Simulation summary

## freestanding (100)-oriented HfO2 thin film 6 cation layers thick, cut from the ferroelectric orthorhombic Pca2_1 phase, polar axis: c, adsorbed H2O: 2 per face, cell area: 25 Å²
PBEsol on r²SCAN+rVV10 geometries results
remark: the same calculation in r2SCAN+rVV10 missed its lab check; the bare film is only metastable
adsorption energy per H2O relative to the bare film (negative if favorable): -1.426 eV

## freestanding (101)-oriented ZrO2 thin film 4 cation layers thick, cut from the ferroelectric orthorhombic Pca2_1 phase, polar c axis, 1 O²⁻ moved from the negative face to the positive face per 1×2 surface supercell of 74 Å²
r²SCAN on r²SCAN+rVV10 geometries results
remark: not checked against measurements; the bare film is only metastable; it may have no barrier to the lower form; only metastable
per-pair energy of adding charges to the surfaces of the bare film (negative means energetically favourable): -0.544 eV

## a free-standing (001) film of 4 cation layers cut from tetragonal (P42/nmc) Hf0.5Zr0.5O2, indexed on a 3.6 × 3.6 × 5.2 Å cell, Hf and Zr in alternate planes, with 2 H2O taken up on each face per 26 Å² cell
LDA on r²SCAN+rVV10 geometries results
remark: the same calculation in r2SCAN+rVV10 missed its lab check; the bare film is only metastable; it may have no barrier to the lower form; only metastable
adsorption energy per H2O relative to the bare film (negative if favorable): -1.774 eV

## a free-standing (0001) film of 6 cation layers cut from wurtzite (P63mc) AlN, 2×2 cell, with 4 × (NH2⁻ added on the positive face and H⁺ added on the negative face) per 33 Å² cell
r²SCAN on r²SCAN+rVV10 geometries results
remark: not checked against measurements; unsure, as the film's gap is nearly or fully closed in r2SCAN+rVV10; includes the effect of the field from its faces' net charge; the bare film is only metastable
ΔE per surface charge pair added by NH3 uptake, vs. the bare slab (negative if favorable): -2.994 eV